DFT results

orthorhombic HfZrCo2Zn (Imm2), uniaxial strain ε = +2.25% along [010]
functional: MACE-MPA-0 (machine-learned potential)
lowest optical phonon at the zone centre (negative if imaginary): 102.2 cm⁻¹

triclinic ordered Cu2ZnSiSe2.5S1.5 (P1)
functional: optB88-vdW
remark: doubtful: it includes the strain energy of another functional's geometry
energy of mixing from Cu2ZnSiS4 and Cu2ZnSiSe4 in the Pmn21 structure: 2.347 meV/atom